Simulation summary

DFT (r2SCAN) gives a (101)-oriented surface of tetragonal PtPrSi (#109) a specific surface energy of 1.38 J m-2.
DFT (r2SCAN) predicts that rhombohedral RbBS2 (#167) has a ρ of 2.42 g/cc, an energy relative to the most stable decomposition products of -44 meV per atom and an energy of cohesion of 4.22 eV atom⁻¹.
DFT (r2SCAN) predicts that the (102) surface of LaPd2Al2 (P4/nmm) has a specific surface energy of 1.32 J m-2.
the study of doping limits (r²SCAN+rVV10, against HSE06's band edges) predicts that rhombohedral ScBiS3 (#161) has an n-type doping limit below the conduction band minimum of 0.84 eV, a p-type Fermi level limit above E_v of 0.23 eV and a larger of the doping-limit offsets E_C − E_lim(n) and E_lim(p) − E_V of 0.84 eV.
DFT (r2SCAN) gives monoclinic TaTiN (#10) a ρ of 10.59 g/cc, an energy relative to the most stable decomposition products of 48 meV per atom, an energy of cohesion of 7.07 eV atom⁻¹ and a DOS(E_F) of 0.30 per eV per atom.
DFT (r2SCAN) gives orthorhombic MnHfAs (#62) a ρ of 10.71 g/cc, an energy relative to the most stable decomposition products of 5 meV per atom, an energy of cohesion of 4.92 eV atom⁻¹ and a DOS(E_F) of 0.56 per eV per atom.
DFT (r2SCAN) predicts that Lu16Bi15AuO48 (P1) has a ΔE_f of -2.47 eV atom⁻¹.
r²SCAN+rVV10 gives tetragonal Sn2BeMgAs4 (#121) a ρ of 4.84 g/cc, an energy relative to the most stable decomposition products of 15 meV per atom and an energy of cohesion of 3.42 eV atom⁻¹.
DFT (r2SCAN) predicts that monoclinic AgGe3Te4 (#6) has a ρ of 6.55 g/cc, an energy relative to the most stable decomposition products of 50 meV per atom, an energy of cohesion of 2.97 eV atom⁻¹ and a DOS(E_F) of 0.36 per eV per atom.
DFT (r2SCAN) gives a (120)-oriented surface of tetragonal Hf3Si (#86) a specific surface energy of 2.06 J m-2.
the study of adsorption in HSE06+D4 (starting from r²SCAN's structures) gives a (210)-oriented surface of calcium oxide an energy change on fluorine adsorption using the HSE06 hybrid functional with Grimme's D4 dispersion of 0.164 eV.
r²SCAN+rVV10 predicts that a (100)-oriented surface of monoclinic WLa2CaO7 (#14) has an ionisation energy I at the semilocal level of 4.56 eV and an E_vac − E_CBM (semilocal DFT) of 1.09 eV.